First-principles data

| Compound | Symmetry | Case | Theory | Remark | Result |
|---|---|---|---|---|---|
| HfZr2Nb2N5 | R3m, no. 160 | uniaxial [0001] strain of +1% | MACE-MPA-0 (machine-learned potential) | - | energy relative to the unstrained cell 0.807 meV/atom; uniaxial stress, positive in tension 2.245 GPa |
| zirconium tetraiodide | P2/c, no. 13 | uniaxial [100] strain of +1.2% | DFT-LDA | - | energy relative to the unstrained cell 0.262 meV/atom; uniaxial stress, positive in tension 0.180 GPa |
| trigonal Se | P3221 | -1.5% uniaxial strain along [11-20] | DFT-LDA | doubtful: it relaxed to a cell whose proportions differ from the given one's by over 8% | energy relative to the unstrained cell 0.653 meV/atom; uniaxial stress, positive in tension -0.598 GPa |
| indium antimonide-I | - | +1% [001] uniaxial strain, lateral dimensions fixed | GGA-PBE | - | energy relative to the unstrained cell 0.586 meV/atom; uniaxial stress, positive in tension 0.524 GPa |
| CrGaF5 | Immm, no. 71 | biaxially strained by +1.5% in the (010) plane | GGA-PBEsol | doubtful | energy relative to the unstrained cell 4.396 meV/atom |
| GeScInSe4 | I-4m2, no. 119 | (001) plane strained biaxially by +3%, remaining dimensions unchanged | revPBE | - | energy relative to the unstrained cell 18.12 meV/atom; mean in-plane stress, positive in tension 3.010 GPa |
| NiAuSn8 | C222, no. 21 | uniaxial [010] strain of -0.75% | MACE-MPA-0 (machine-learned potential) | - | energy relative to the unstrained cell 0.248 meV/atom; uniaxial stress, positive in tension -0.424 GPa |
| Ge2Si | Pmn2_1, no. 31 | -4.5% [001] uniaxial strain, lateral dimensions fixed | DFT-LDA | doubtful | energy relative to the unstrained cell 18.93 meV/atom |
| TaMo5 | Cmmm, no. 65 | biaxially strained by +2% in the (001) plane | GGA-PBE | - | energy relative to the unstrained cell 18.52 meV/atom; mean in-plane stress, positive in tension 9.126 GPa |
| RuFe2Pd | P4/mmm, no. 123 | (100) plane strained biaxially by +1.5%, remaining dimensions unchanged | MACE-MPA-0 (machine-learned potential) | not the ground state | energy relative to the unstrained cell 6.230 meV/atom; mean in-plane stress, positive in tension 4.719 GPa |
| TaW7 | P2/m, no. 10 | uniaxial [001] strain of -1.5% | PET-OMat-S (machine-learned potential) | - | energy relative to the unstrained cell 3.919 meV/atom; uniaxial stress, positive in tension -5.153 GPa |
| HfZrNbN3 | I4mm | +2% biaxial strain in the (110) plane | MACE-MPA-0 (machine-learned potential) | - | energy relative to the unstrained cell 14.95 meV/atom; mean in-plane stress, positive in tension 9.774 GPa |
| Cd8Se5Te3 | P3m1 | -3% biaxial strain in the (0001) plane | PET-OMat-S (machine-learned potential) | - | energy relative to the unstrained cell 13.18 meV/atom; mean in-plane stress, positive in tension -2.246 GPa |
| LiGaMo2O8 | P-1, no. 2 | (010) plane strained biaxially by -3.6%, remaining dimensions unchanged | PET-MAD-S 1.6 (machine-learned potential) | - | energy relative to the unstrained cell 16.41 meV/atom; mean in-plane stress, positive in tension -6.053 GPa |
| Pd4GeSi3 | Pm, no. 6 | uniaxial [100] strain of +1% | MACE-MPA-0 (machine-learned potential) | - | energy relative to the unstrained cell 0.697 meV/atom; uniaxial stress, positive in tension 1.468 GPa |
| HfSn3O8 | C222, no. 21 | biaxially strained by -2.25% in the (001) plane | SevenNet-0+D3(BJ) (machine-learned potential) | - | energy relative to the unstrained cell 6.852 meV/atom; mean in-plane stress, positive in tension -3.508 GPa |
| In2Ga2P3Sb | Amm2, no. 38 | biaxially strained by +3% in the (010) plane | MACE-MPA-0 (machine-learned potential) | - | energy relative to the unstrained cell 15.97 meV/atom; mean in-plane stress, positive in tension 3.248 GPa |
| 4H-silicon carbide | P6_3mc, no. 186 | (0001) plane strained biaxially by +2.4%, remaining dimensions unchanged | non-SCC DFTB (tight binding) | - | energy relative to the unstrained cell 17.41 meV/atom; mean in-plane stress, positive in tension 9.738 GPa |
| GaAlP2 | R3m, no. 160 | +3% [1-100] uniaxial strain, lateral dimensions fixed | GFN1-xTB (tight binding) | - | energy relative to the unstrained cell 7.523 meV/atom; uniaxial stress, positive in tension 3.571 GPa |
| Cs3BrI2 | I4/mmm, no. 139 | biaxially strained by -2.25% in the (001) plane | SevenNet-l3i5 (machine-learned potential) | - | energy relative to the unstrained cell 4.019 meV/atom; mean in-plane stress, positive in tension -0.535 GPa |
| TiSi2O6 | C222, no. 21 | biaxially strained by +2% in the (001) plane | PW91 | - | energy relative to the unstrained cell 4.259 meV/atom; mean in-plane stress, positive in tension 2.227 GPa |
| molybdenum(VI) oxide | - | two-dimensional crystal, biaxially strained in plane by +1.6% | PET-OMAD-S (machine-learned potential) | - | energy relative to the unstrained cell 4.211 meV/atom; mean in-plane stress, positive in tension 2.248 N/m |
| SnSi3 | R3m | +1% uniaxial strain along [11-20] | PET-OMAD-S (machine-learned potential) | - | energy relative to the unstrained cell 0.627 meV/atom; uniaxial stress, positive in tension 0.891 GPa |
| Cu3In2AlO6 | C2/m | +4.5% biaxial strain in the (010) plane | MACE-MPA-0 (machine-learned potential) | - | energy relative to the unstrained cell 42.89 meV/atom; mean in-plane stress, positive in tension 11.14 GPa |